We ran r2SCAN+rVV10 shifted to the HSE06 gap on Tl3Mg2SnCl9 (P-3m1) and found that its refractive index at long wavelengths is 1.96, its electronic permittivity is 3.83, its refractive index at 589 nm is 2.01, its birefringence at long wavelengths is 0.017, its birefringence at 589 nm is 0.017 and its Abbe number is 23. We ran r2SCAN+U shifted to the HSE06 gap on FeAl4O7 (Cmcm) and found that its refractive index at long wavelengths is 1.68, its electronic permittivity is 2.82, its refractive index at 589 nm is 1.70, its birefringence at long wavelengths is 0.013, its birefringence at 589 nm is 0.015 and its Abbe number is 48. When Ba4TeSe3 (I4/mmm) is calculated with r2SCAN+rVV10 shifted to the HSE06 gap, the refractive index at long wavelengths is 2.23, the electronic permittivity is 4.97, the refractive index at 589 nm is 2.38, the birefringence at long wavelengths is 0.001, the birefringence at 589 nm is 0.002 and the onset of direct absorption at 1 per μm is 2.80 eV. We ran r2SCAN+U shifted to the HSE06 gap on Ba3MnRu2O9 (P-3m1) and found that its refractive index at long wavelengths is 2.66, its electronic permittivity is 7.07, its refractive index at 589 nm is 3.28, its birefringence at long wavelengths is 0.009, its birefringence at 589 nm is 0.133 and its onset of direct absorption at 1 per μm is 2.07 eV. We ran r2SCAN+rVV10 shifted to the HSE06 gap on CrPS4 (C2/m) and found that its refractive index at long wavelengths is 2.59, its electronic permittivity is 6.73, its refractive index at 589 nm is 2.83, its birefringence at long wavelengths is 0.373, its birefringence at 589 nm is 0.507 and its onset of direct absorption at 1 per μm is 2.66 eV. We ran r2SCAN shifted to the HSE06 gap on orthorhombic perovskite NdRhO3 and found that its refractive index at long wavelengths is 2.66, its electronic permittivity is 7.07, its refractive index at 589 nm is 2.95, its birefringence at long wavelengths is 0.112, its birefringence at 589 nm is 0.172 and its onset of direct absorption at 1 per μm is 2.54 eV. When NaGeP (R3m) is calculated with r2SCAN+rVV10 shifted to the HSE06 gap, the refractive index at long wavelengths is 2.99, the electronic permittivity is 8.96, the refractive index at 589 nm is 3.54, the birefringence at long wavelengths is 0.402, the birefringence at 589 nm is 0.439 and the onset of direct absorption at 1 per μm is 2.23 eV. When Rb3Bi3SnS8 (R-3m) is calculated with r2SCAN+rVV10 shifted to the HSE06 gap, the refractive index at long wavelengths is 2.57, the electronic permittivity is 6.60, the refractive index at 589 nm is 2.80, the birefringence at long wavelengths is 0.252, the birefringence at 589 nm is 0.360 and the onset of direct absorption at 1 per μm is 2.53 eV. We ran r2SCAN shifted to the HSE06 gap on NaLa2RuO6 (P2_1/c) and found that its refractive index at long wavelengths is 2.22, its electronic permittivity is 4.92, its refractive index at 589 nm is 2.33, its birefringence at long wavelengths is 0.050, its birefringence at 589 nm is 0.068 and its Abbe number is 12. We ran r2SCAN+U+rVV10 shifted to the HSE06 gap on CoMoTeO6 (P2_12_12) and found that its refractive index at long wavelengths is 2.22, its electronic permittivity is 4.93, its refractive index at 589 nm is 2.31, its birefringence at long wavelengths is 0.195, its birefringence at 589 nm is 0.231 and its Abbe number is 18. When Cs4Ca3PuCl12 (Im-3m) is calculated with r2SCAN+rVV10 shifted to the HSE06 gap, the refractive index at long wavelengths is 1.72, the electronic permittivity is 2.95, the refractive index at 589 nm is 1.75, the onset of direct absorption at 1 per μm is 1.77 eV, the calculated onset above band gap is 0.03 eV and the onset of direct absorption at 10 per μm is 7.55 eV. We ran r2SCAN shifted to the HSE06 gap on Mg10TiSnO8(BO3)4 (C2/m) and found that its refractive index at long wavelengths is 1.73, its electronic permittivity is 3.00, its refractive index at 589 nm is 1.75, its birefringence at long wavelengths is 0.045, its birefringence at 589 nm is 0.049 and its Abbe number is 50. We ran r2SCAN+rVV10 shifted to the HSE06 gap on C4H8N10O6 (P2_1/c) and found that its refractive index at long wavelengths is 1.81, its electronic permittivity is 3.29, its refractive index at 589 nm is 1.88, its birefringence at long wavelengths is 0.510, its birefringence at 589 nm is 0.572 and its Abbe number is 16. When Na3BiPu2Te6 (C2/m) is calculated with r2SCAN+rVV10 shifted to the HSE06 gap, the refractive index at long wavelengths is 2.70, the electronic permittivity is 7.29, the refractive index at 589 nm is 2.99, the birefringence at long wavelengths is 0.205, the birefringence at 589 nm is 0.347 and the onset of direct absorption at 1 per μm is 2.27 eV. When Cs2TlSbO4 (I-4) is calculated with r2SCAN+rVV10 shifted to the HSE06 gap, the refractive index at long wavelengths is 1.90, the electronic permittivity is 3.62, the refractive index at 589 nm is 1.97, the birefringence at long wavelengths is 0.050, the birefringence at 589 nm is 0.057 and the Abbe number is 15. When Pr2ZrSe5 (Pnma) is calculated with r2SCAN shifted to the HSE06 gap, the refractive index at long wavelengths is 3.03, the electronic permittivity is 9.17, the refractive index at 589 nm is 3.53, the birefringence at long wavelengths is 0.104, the birefringence at 589 nm is 0.228 and the onset of direct absorption at 1 per μm is 1.91 eV. When LiB(OH)4 (Pbca) is calculated with r2SCAN shifted to the HSE06 gap, the refractive index at long wavelengths is 1.50, the electronic permittivity is 2.26, the refractive index at 589 nm is 1.51, the birefringence at long wavelengths is 0.030, the birefringence at 589 nm is 0.031 and the Abbe number is 92. We ran r2SCAN shifted to the HSE06 gap on LaBN2 (P-1) and found that its refractive index at long wavelengths is 2.40, its electronic permittivity is 5.77, its refractive index at 589 nm is 2.51, its birefringence at long wavelengths is 0.148, its birefringence at 589 nm is 0.179 and its Abbe number is 17. We ran r2SCAN shifted to the HSE06 gap on CaCu2GeSe4 (I-42m) and found that its refractive index at long wavelengths is 2.70, its electronic permittivity is 7.30, its refractive index at 589 nm is 3.19, its birefringence at long wavelengths is 0.017, its birefringence at 589 nm is 0.054 and its onset of direct absorption at 1 per μm is 1.88 eV. When Li3CuV4O12 (C2) is calculated with r2SCAN shifted to the HSE06 gap, the refractive index at long wavelengths is 2.23, the electronic permittivity is 4.99, the refractive index at 589 nm is 3.15, the birefringence at long wavelengths is 0.385, the birefringence at 589 nm is 1.310 and the onset of direct absorption at 1 per μm is 1.97 eV. We ran r2SCAN+rVV10 shifted to the HSE06 gap on C9H11FN2O3 (P-1) and found that its refractive index at long wavelengths is 1.71, its electronic permittivity is 2.91, its refractive index at 589 nm is 1.74, its birefringence at long wavelengths is 0.372, its birefringence at 589 nm is 0.433 and its Abbe number is 23. When C5H5BClNO2 (P21/c) is calculated with r2SCAN+rVV10 shifted to the HSE06 gap, the refractive index at long wavelengths is 1.75, the electronic permittivity is 3.05, the refractive index at 589 nm is 1.79, the birefringence at long wavelengths is 0.321, the birefringence at 589 nm is 0.359 and the Abbe number is 25. We ran r2SCAN shifted to the HSE06 gap on CuFeCr4Se4S4 (F-43m) and found that its refractive index at long wavelengths is 3.41, its electronic permittivity is 11.7, its refractive index at 589 nm is 2.88, its onset of direct absorption at 1 per μm is 1.54 eV, its calculated onset above band gap is 0.62 eV and its onset of direct absorption at 10 per μm is 1.64 eV. When ordered K1.5Na0.5SO3 (P-3m1) is calculated with r2SCAN shifted to the HSE06 gap, the refractive index at long wavelengths is 1.59, the electronic permittivity is 2.54, the refractive index at 589 nm is 1.61, the birefringence at long wavelengths is 0.070, the birefringence at 589 nm is 0.073 and the Abbe number is 52. Experiment gives LiI (Fm-3m) a refractive index of 1.96 (at 470 nm, Eu-activated). Experiment gives LiI (phase not stated) an electronic permittivity of 3.8 (square of refractive index). When LiI (P6_3/mmc) is calculated with r2SCAN+rVV10 shifted to the HSE06 gap, the refractive index at long wavelengths is 2.03, the electronic permittivity is 4.13, the refractive index at 589 nm is 2.09, the birefringence at long wavelengths is 0.003, the birefringence at 589 nm is 0.003 and the Abbe number is 24. When AgCd2InS4 (I-42m) is calculated with r2SCAN+rVV10 shifted to the HSE06 gap, the refractive index at long wavelengths is 2.38, the electronic permittivity is 5.66, the refractive index at 589 nm is 2.62, the birefringence at long wavelengths is 0.019, the birefringence at 589 nm is 0.083 and the onset of direct absorption at 1 per μm is 1.86 eV. We ran r2SCAN shifted to the HSE06 gap on Cs2CdF4 (I4/mmm) and found that its refractive index at long wavelengths is 1.53, its electronic permittivity is 2.35, its refractive index at 589 nm is 1.54, its birefringence at long wavelengths is 0.004, its birefringence at 589 nm is 0.005 and its Abbe number is 75. We ran r2SCAN shifted to the HSE06 gap + SOC on Zr2Ni2GaBi (I-42d) and found that its refractive index at long wavelengths is 4.62, its electronic permittivity is 21.3, its refractive index at 589 nm is 4.62, its birefringence at long wavelengths is 0.008, its birefringence at 589 nm is 0.263 and its onset of direct absorption at 1 per μm is 0.87 eV. When Tl2Ni(CN)4 (P21/c) is calculated with r2SCAN shifted to the HSE06 gap, the refractive index at long wavelengths is 1.99, the electronic permittivity is 3.96, the refractive index at 589 nm is 2.08, the birefringence at long wavelengths is 0.074, the birefringence at 589 nm is 0.095 and the Abbe number is 14. When TlSnVF6 (P1) is calculated with r2SCAN+U shifted to the HSE06 gap, the refractive index at long wavelengths is 1.70, the electronic permittivity is 2.89, the refractive index at 589 nm is 1.73, the birefringence at long wavelengths is 0.056, the birefringence at 589 nm is 0.060 and the Abbe number is 39. We ran r2SCAN+U shifted to the HSE06 gap on Tl3MoF6 (R-3m) and found that its refractive index at long wavelengths is 1.95, its electronic permittivity is 3.78, its refractive index at 589 nm is 2.03, its birefringence at long wavelengths is 0.004, its birefringence at 589 nm is 0.009 and its onset of direct absorption at 1 per μm is 2.84 eV. We ran r2SCAN+rVV10 shifted to the HSE06 gap on C12H16FNO4 (P-1) and found that its refractive index at long wavelengths is 1.66, its electronic permittivity is 2.77, its refractive index at 589 nm is 1.69, its birefringence at long wavelengths is 0.212, its birefringence at 589 nm is 0.235 and its Abbe number is 34.